Simulation summary

Y3Mn2Co4 in I41/amd, (103) surface / RPBE / RPBE adsorption energy of N -1.59 eV
LaNiZn (112̄1) in P6̄2m, hexagonal / RPBE / RPBE adsorption energy of N -0.89 eV / RPBE adsorption energy of N₂ -0.44 eV / RPBE-calculated ΔE_ads(N) − ΔE_ads(N₂) -0.46 eV